According to r2SCAN+DMFT at 600 K with no U on the anions, paramagnetic, from the conductivity under 0.5 eV, ZrNbN2 in P4/mmm (double counting: following, kelvin: 600, wavelength: 450) has a plasma energy of the conductivity under 0.5 eV by DMFT of 8.61 eV.
At the r2SCAN+rVV10, with independent particles level, α-arsenic shows a film's extinction coefficient k at 248 nm of 2.94 and a film's refractive index n at 248 nm of 1.55.